{"compound": "monoclinic HfO2", "space_group": "P21/c", "system": "W on Hf's site next to interstitial H, charge +1, spin 1, about C1 symmetry, nucleus: O with 1 H at 0.98 Å, 1 W at 2.15 Å and 2 Hf at 2.20 to 2.25 Å, 2.15 Å from the atom with the most spin", "method": "DD-PBE0 on HSE06 geometries", "a_iso(¹⁷O) [MHz]": 3.67, "anisotropic part b of the ¹⁷O hyperfine interaction (A∥ = a_iso + 2b) [MHz]": 0.96, "¹⁷O NQCC [MHz]": -5.95, "N↑ − N↓ in the atom's Voronoi cell [electrons]": 0.042}
{"compound": "a-In-Zn-O (cation ratio In:Zn = 5:1)", "system": "O atom (bonded to 3 In; to 3 In and 1 Zn without the defect; 3.71 Å from the defect) at an O vacancy holding one H (charge +1; as H on metal; the missing O was bonded to 1 In and 2 Zn; nearest metals Zn at 1.8 Å, Zn at 1.9 Å, In at 2.0 Å, In at 3.2 Å and In at 3.7 Å)", "method": "LAK on r2SCAN geometries", "remark": "such values missed their lab check; a learned potential made the glass", "oxygen-17 quadrupolar coupling C_Q [MHz]": 5.01}
{"compound": "a-In-Zn-O (cation ratio In:Zn = 1:5)", "system": "O atom (bonded to 1 In and 3 Zn; 3.09 Å from the defect) at two interstitial H from a split H2 (charge 0; as one H on metal and a hydroxyl; the metals nearest to either H are Zn at 1.7 Å, Zn at 1.7 Å, Zn at 2.3 Å, Zn at 2.4 Å and Zn at 2.6 Å)", "method": "r2SCAN", "remark": "not checked against measurements; a learned potential made the glass; with the core hole its sign may differ", "initial-state contribution to the O 1s binding energy shift from the average over O atoms in the defect-free film [eV]": -0.17, "initial-state contribution to the O 1s binding energy shift, referenced to the same atom with no defect present [eV]": -0.30}
{"compound": "loss of one H atom from adsorbed SiH3OCH(CH3)2 to the Si/Ti-terminated Ti5Si3(0001) surface, leaving SiH2OCH(CH3)2* and H*", "method": "harmonic transition-state theory on rev-vdW-DF2", "remark": "this method missed its lab check on barriers; the saddle has no imaginary mode on a rigid slab; the program warned about an electronic state; the barrier may be too low, as DFT didn't follow the whole path; it probably has a faster way to split; the saddle is mainly another motion than the bond's breaking", "reactive sticking coefficient at 300 °C (log10)": 0.0}
{"compound": "α-Al2O3", "space_group": "R-3c", "system": "Nb on Al's site, charge 0, spin 1, about C3 symmetry, nucleus: Nb with 6 O at 2.04 to 2.13 Å, part of the defect and with the most spin", "method": "DD-PBE0 on HSE06 geometries", "remark": "not checked against measurements", "nuclear quadrupole coupling constant for niobium-93 [MHz]": -125}
{"compound": "O vacancy close to an interface in the HfO2:Al/SiO2/Si(001) stack", "system": "2.3 Å into the amorphous SiO2 from interface 2, the first interface of SiO2 with HfO2, total charge 0, reaction: Si-Si + H2 → Si-H + H-Si", "method": "HSE06", "remark": "one path at one site in one model; an end point may not be fully relaxed; the path dips below its start; not checked against measurements", "ΔE‡ (forward) [eV]": 1.86, "energy of reaction (final minus initial state) [eV]": -0.91}
{"compound": "tungsten mononitride", "space_group": "#221", "system": "Cl trapped at a vacancy of W, Cl coordinated by 3 W and 7 N, host N displaced from the lattice sites", "method": "RPBE on rescaled r2SCAN geometries", "remark": "not checked against measurements; the lowest interstitial has a host atom off its site, which may take a high barrier to reach; in the undisturbed crystal it would dissolve less, bind to vacancies much more strongly and perhaps move faster", "vacancy trapping energy of interstitial chlorine neglecting zero-point energy (positive when trapping is favorable) [eV]": 3.90, "zero-point-corrected vacancy binding energy E_bind of interstitial Cl (ZPE from r2SCAN, positive when binding is favorable) [eV]": 3.90}
{"compound": "hafnium nitride", "space_group": "#225", "system": "Y-for-Hf substitution, element-rich limits at μ_i = μ_i(pure element) or where a vacancy formation energy reaches zero, other compounds neglected", "method": "optB86b-vdW on r2SCAN geometries", "remark": "not checked against measurements", "heat of solution of bulk yttrium at the Hf-rich limit [eV]": -0.41, "heat of solution of bulk yttrium at the N-rich limit [eV]": -2.07}
{"compound": "clean Cu(111)", "system": "one impact of a neutral 25 eV Xe atom, target at 0 K, bombarded at normal incidence, line of incidence 0.71 and 1.90 Å from two Cu atoms in the top surface plane, depth zero at the highest host atom, negative on the vacuum side", "method": "r2SCAN molecular dynamics", "remark": "one trajectory, not a mean", "E_kin of the slab at 520.6 fs [eV]": 3.28}
{"compound": "NH2/NH-terminated β-Si3N4(0001) (6.0 NH2 nm⁻², 6.0 NH nm⁻²)", "system": "band of the antisymmetric deformation of CH3 bonded to N (4 modes per cell) at the reacting site after the step N-Hf(NH2)(NMe2)2* + NH3 → N-Hf(NH2)2(NMe2)* + HNMe2 (earlier: Hf(NMe2)4 binds at N-H and loses NMe2 as HNMe2, then NH3 replaces the grafted group's NMe2 with NH2, releasing HNMe2), 1.5 nm² supercell", "method": "PBEsol", "remark": "such values missed their lab check in r2SCAN+rVV10; another conformer than in r2SCAN+rVV10; the product may have lower forms", "intensity-weighted centroid of the harmonic frequencies [1/cm]": 1404}
{"compound": "interstitial H near the interface of amorphous Al2O3 on SnO(001)", "system": "amorphous Al2O3 layer, 4.9 Å away from interface 2, bonded to 1 oxygen when the charge is +1 and to 2 aluminum when it is -1", "method": "HISS", "remark": "one site in one model; one charge is only metastable; its depth differs with its charge; the same calculation in HSE06 missed its lab check", "thermodynamic charge transition level ε(+1/-1) referenced to the SnO valence band maximum [eV]": 0.46, "thermodynamic charge transition level ε(0/-1) referenced to the SnO valence band maximum [eV]": -0.93}
{"compound": "gas-phase dissociative ionization e⁻ + La(NH2)(NEtMe)2 → La(NH2)(NEtMe)⁺ + NEtMe + 2 e⁻", "method": "r2SCAN-D4//ωB97X-D3(BJ)", "remark": "not checked against measurements", "minimum energy thermochemically required for the reaction at 0 K [eV]": 7.85}